Q: What does PET-OMAD-S (machine-learned potential) give for ZrTaW2Si8 (space group C222)?
A: The heat of formation is -0.5 eV per atom.

Task: estimate the PET-MAD-S 1.6 (machine-learned potential) result for In3GaN3As (space group Pm).
Answer: heat of formation 0.0 eV per atom